Calculated properties

* amorphous In-Zn oxide (In:Zn = 1:5), Zn atom (bonded to 4 O at 1.91 to 2.09 Å), defect-free, quenched sample 6: HSE06 on r2SCAN geometries (remark: such values missed their lab check; a learned potential made the glass) ⁶⁷Zn quadrupole coupling constant (C_Q) 36.5 MHz